{"compound": "Hg4S2SeTe", "space_group": "C2/m", "method": "TM", "remark": "doubtful: it includes the strain energy of another functional's geometry", "formation energy [eV/atom]": -0.05}
{"compound": "RhPS", "space_group": "P213", "method": "WC", "calculated bandgap energy [eV]": 1.46}
{"compound": "GaIn4PSb4", "space_group": "R3m", "method": "r2SCAN", "ΘD (elastic) [K]": 212.5}
{"compound": "Al4CuAg2", "space_group": "P4/mmm", "method": "PET-MAD-S 1.6 (machine-learned potential)", "formation energy [eV/atom]": -0.01}